Calculated properties

compound; case; method; remark; result
C_O accompanied by added F near the interface of an a-SiO₂ layer on a-InGaZnO₄ (model #2); a-InGaZnO₄ side of interface 1, d = 4.0 Å; r2SCAN; "one site in one model; includes a wider rearrangement of the stack; an unsure charge correction; not checked against measurements"; "F binding energy at fixed charge state q = +3 (free-atom reference, positive = bound) 7.13 eV; energy gain on capture of a free F atom (positive if bound), Fermi level at the a-InGaZnO₄ valence band maximum 3.52 eV; binding energy of F relative to a free F atom (positive if bound), Fermi level at midgap of amorphous InGaZnO₄ 4.27 eV; binding energy of F relative to a free F atom (positive if bound), Fermi level at the CBM of amorphous InGaZnO₄ 5.03 eV"
N replacing O, plus added F, near the interface of an amorphous Al₂O₃ layer on amorphous InGaZnO₄; a-InGaZnO₄ side of interface 1, d = 2.5 Å; HISS; "one site in one model; not checked against measurements"; F binding energy at fixed charge state q = 0 (free-atom reference, positive = bound) 3.15 eV
a regular Si-Si bond with added F near the interface of SiO2 on Si(001); 0.2 Å into the amorphous SiO2 from interface 2; r2SCAN; "one site in one model; not checked against measurements"; energy required to remove F as a free atom with E_F at the top of the Si valence band 4.03 eV
near-interface Si dangling bond (three Si–C back bonds) in SiO₂/4H-SiC(112̄0) after F addition; distance 0.8 Å from interface 1 into 4H-SiC; HISS; "one site in one model; the site was built around H, so may be tight; a lower structure may be missing; not checked against measurements"; "F binding energy at fixed charge state q = +1 (free-atom reference, positive = bound) 5.41 eV; F binding energy at fixed charge state q = 0 (free-atom reference, positive = bound) 6.43 eV; binding energy relative to an isolated F atom (positive if bound) with the Fermi level at the 4H-SiC valence band maximum 5.67 eV; F binding energy relative to the gas-phase atom (positive when bound, E_F midway between the VBM and CBM of 4H-SiC) 6.42 eV; F binding energy E_b (free-atom reference, positive if bound, E_F at the 4H-SiC CBM) 6.08 eV"
As dangling bond (backed by one As, one Ga and one In) with added F near the interface of Al2O3 on As-terminated In0.5Ga0.5As(001); d = 0.9 Å into In₀.₅Ga₀.₅As, interface 1: upper As-term. In₀.₅Ga₀.₅As(001)/Al₂O₃; HSE06; "one site in one model; the site was built around H, so may be tight; a lower structure may be missing; the passivant doesn't stay bonded at the defect; the defect moves or rebonds away from this site; not checked against measurements"; "F binding energy at fixed charge state q = -1 (free-atom reference, positive = bound) 5.11 eV; E_bind(F) (isolated-atom reference, exothermic positive, E_F at midgap of In₀.₅Ga₀.₅As) 5.11 eV; E_bind(F) (isolated-atom reference, exothermic positive, E_F = E_CBM of In₀.₅Ga₀.₅As) 5.28 eV"